Calculated properties

- RuAl (P4/mmm, tetragonal): PBEsol resistivity times mean free path, ρλ (in the basal plane) 5.542 10⁻¹⁶ Ω m², resistivity times mean free path, ρλ (along c) 5.573 10⁻¹⁶ Ω m²
- BaPt2Cu3 (P6/mmm): PBEsol resistivity times mean free path, ρλ (in the basal plane) 19.55 10⁻¹⁶ Ω m², resistivity times mean free path, ρλ (along c) 13.55 10⁻¹⁶ Ω m², Poisson's ratio (Hill average) 0.327, longitudinal speed of sound in a polycrystal 3.957 km/s, transverse speed of sound in a polycrystal 2.008 km/s, elastic Debye temperature 258.9 K
- α-Ti (P63/mmc, hexagonal): LDA resistivity times mean free path, ρλ (in the basal plane) 12.23 10⁻¹⁶ Ω m², resistivity times mean free path, ρλ (along c) 9.784 10⁻¹⁶ Ω m²
- ScZrRuCu (P4mm, tetragonal): PBEsol resistivity times mean free path, ρλ (in the basal plane) 9.312 10⁻¹⁶ Ω m², resistivity times mean free path, ρλ (along c) 9.520 10⁻¹⁶ Ω m², Poisson's ratio (Hill average) 0.322, longitudinal speed of sound in a polycrystal 5.229 km/s, transverse speed of sound in a polycrystal 2.681 km/s, elastic Debye temperature 350.1 K
- LaCuGe (P-6m2, hexagonal): r2SCAN resistivity times mean free path, ρλ (in the basal plane) 30.53 10⁻¹⁶ Ω m², resistivity times mean free path, ρλ (along c) 40.69 10⁻¹⁶ Ω m²
- AgSb3 (P4/mmm, tetragonal), cell parameters taken from AgIn3: PBEsol resistivity times mean free path, ρλ (in the basal plane) 6.922 10⁻¹⁶ Ω m², resistivity times mean free path, ρλ (along c) 9.862 10⁻¹⁶ Ω m²
- YZr2Cu (P4mm, tetragonal): PBEsol resistivity times mean free path, ρλ (in the basal plane) 10.33 10⁻¹⁶ Ω m², resistivity times mean free path, ρλ (along c) 25.32 10⁻¹⁶ Ω m², Poisson's ratio (Hill average) 0.294, longitudinal speed of sound in a polycrystal 4.505 km/s, transverse speed of sound in a polycrystal 2.432 km/s, elastic Debye temperature 291.6 K
- Ni2SnSb (P-6m2, hexagonal), -1.2% (0001) biaxial strain: r2SCAN resistivity times mean free path, ρλ (in the basal plane) 8.280 10⁻¹⁶ Ω m², resistivity times mean free path, ρλ (along c) 14.09 10⁻¹⁶ Ω m², energy relative to the unstrained cell 2.864 meV/atom, mean in-plane stress, positive in tension -2.236 GPa